Zn substituted at the Mo position in non-crystalline Mo2C, avg. over sites by RPBE on r2SCAN geometries (remark: not checked against measurements; a learned potential made the glass; sites were chosen for an easy hop of the host's atom) → E_bind to an adjacent Mo vacancy (> 0 for attraction) 0.26 eV
Ge substituted at the Mo position in non-crystalline MoN, avg. over sites by PBEsol on r2SCAN geometries (remark: not checked against measurements; a learned potential made the glass; sites were chosen for an easy hop of the host's atom) → E_bind to an adjacent Mo vacancy (> 0 for attraction) 0.45 eV